According to r2SCAN+rVV10, RuO<sub>4</sub> on fluorinated rutile TiO<sub>2</sub>(110) (5.2 terminal F and 5.2 bridging F per nm²) (non-dissociative adsorption, θ = 0.87 nm⁻²) (remark: the surface is metastable, as it has a lower form) has a shortest nonbonded distance from adsorbate Ru to surface F of 3.00 Å and a largest change in Ru-O bond length on adsorption of 0.003 Å.